DFT results

Compound	Symmetry	experiment	Method	Result
Li₃Ni₃TaO₇	R3	-	r2SCAN+U	calculated E_g^dir 3.85 eV
HfN2	Pa-3	-	HSE06 hybrid DFT	calculated E_g^dir 3.29 eV
AuS3O9F3	P21/c	-	HSE06+D3	calculated E_g^dir 3.37 eV; D_calc 3.48 g/cm³; energy above the convex hull of competing phases 0 meV/atom
SrAc2Si2O8	R-3m	-	r2SCAN+rVV10	calculated E_g^dir 5.18 eV
La₃BiO₇	Cmcm	-	HSE06 hybrid DFT	calculated E_g^dir 2.99 eV; calculated SOC-corrected band gap 2.76 eV
CsGeSe₂	C2/m	-	HSE06 hybrid DFT	calculated E_g^dir 2.25 eV; calculated SOC-corrected band gap 2.07 eV
V₂FeNiGe₂	P-4m2	-	HSE06 hybrid DFT	calculated E_g^dir 1.40 eV
tI-Na₂ZnSn₅	-	-	HSE06 hybrid DFT	calculated E_g^dir 0.83 eV
Zn₂Ga₂O₅	R3m	-	HSE06 hybrid DFT	calculated E_g^dir 3.00 eV
Al2SeO6	P-31m	-	HSE06 hybrid DFT	calculated E_g^dir 2.42 eV; calculated SOC-corrected band gap 2.42 eV
RbTlS₂	R-3m	-	HSE06 hybrid DFT	calculated E_g^dir 1.77 eV
SrPbCu₄O₄	P2₁/c	-	r2SCANh	calculated E_g^dir 2.19 eV; calculated SOC-corrected band gap 2.09 eV; D_calc 6.62 g/cm³; energy above the convex hull of competing phases 45 meV/atom
LaAlTeO₆	P-6c2	-	HSE06 hybrid DFT	calculated E_g^dir 5.72 eV
Tl₂In₂(PO₄)₂(SO₄)	P2₁2₁2₁	-	HSE06 hybrid DFT	calculated E_g^dir 5.75 eV; D_calc 5.63 g/cm³; energy above the convex hull of competing phases -2 meV/atom
ordered CdTe₀.₅S₀.₅	P-4m2	-	HSE06 hybrid DFT	calculated E_g^dir 1.35 eV
(NO)(PF₆)	R3m	-	HSE06 hybrid DFT	calculated E_g^dir 4.13 eV
WO2	P63/mmc	-	HSE06 hybrid DFT	calculated E_g^dir 2.37 eV
Mo2Si3As3SeS3	P-6	-	HSE06 hybrid DFT	calculated E_g^dir 1.71 eV
Y₆BeI₁₂	R-3	-	HSE06 hybrid DFT	calculated E_g^dir 1.03 eV
LiAsTe₂	C2/m	-	r2SCAN+rVV10	calculated E_g^dir 0.74 eV
half-Heusler VCoGe	-	-	HSE06 hybrid DFT	calculated E_g^dir 2.13 eV
BeB₂S₄	Pc	-	HSE06 hybrid DFT	calculated E_g^dir 3.72 eV
As₂SeS₂	P2₁/c	-	r2SCAN+rVV10	calculated E_g^dir 2.08 eV
CsLu(O2)2	I41/a	-	r2SCANh	calculated E_g^dir 4.80 eV; D_calc 5.66 g/cm³; energy above the convex hull of competing phases 180 meV/atom
RuOsAl4	F222	-	HSE06 hybrid DFT	calculated E_g^dir 1.89 eV; D_calc 8.07 g/cm³; energy above the convex hull of competing phases 7 meV/atom
Sn₂SbS₂I₃	Cmc2₁	Sn2SbS2I3 (orthorhombic, Cmcm): band gap 1.77 eV, density 5.44 g/cm³ (X-ray density)	HSE06+D3	calculated E_g^dir 1.26 eV; D_calc 5.59 g/cm³; energy above the convex hull of competing phases 56 meV/atom
CaSnTe2	P4/mmm	-	HSE06 hybrid DFT	calculated E_g^dir 0.50 eV
IrB	F-43m	-	HSE06+D3	calculated E_g^dir 0.56 eV; calculated SOC-corrected band gap 0.06 eV; D_calc 13.58 g/cm³; energy above the convex hull of competing phases 456 meV/atom
Pb₃Lu₂O₆	R-3c	-	HSE06 hybrid DFT	calculated E_g^dir 3.69 eV
Ra2AuP	Fm-3m	-	HSE06 hybrid DFT	calculated E_g^dir 1.28 eV; D_calc 8.54 g/cm³; energy above the convex hull of competing phases 18 meV/atom
BaCaSn₂Te₂O₁₂	P-3	-	HSE06 hybrid DFT	calculated E_g^dir 4.74 eV
NaBa₂CaHf₃TaO₁₂	P1	-	HSE06 hybrid DFT	calculated E_g^dir 4.62 eV